Simulation summary

skutterudite CoAs3 in Im-3 / MS2 / second-order elastic constant C33: 271 GPa / second-order elastic constant C44: 90.8 GPa / second-order elastic constant C66: 90.8 GPa